Crystal & Space group & Case & Theory & Remark & ΔHf [eV/atom] \\
\hline
Sr2ZrRuO6 & P4/mmm & started as P4mm & DFT (r2SCAN) & doubtful: it includes the strain energy of another functional's geometry & -2.77 \\
Y3GaAl2N6 (yttrium gallium aluminum nitride) & P3m1 & - & optB88-vdW & doubtful: it includes the strain energy of another functional's geometry & -1.33 \\
CNb6P5 & P2/m & - & DFT-PBE & doubtful: it includes the strain energy of another functional's geometry & -0.64 \\
SbTe & P63/mmc & started as wurtzite & DFT (r2SCAN) & doubtful: it includes the strain energy of another functional's geometry & 0.26 \\
SnC3Si & R3m & - & DFT (LDA) & - & 0.78 \\
MgPbHfTiO6 & F-43m & - & MACE-MPA-0+D3(BJ) (machine-learned potential) & - & -2.68 \\
Ge2InSbTe5 & P3m1 & - & rVV10 & - & -0.14 \\
PbAl2ZrO6 (lead aluminum zirconium oxide) & R32 & - & DFT (r2SCAN) & doubtful: it includes the strain energy of another functional's geometry & -2.87 \\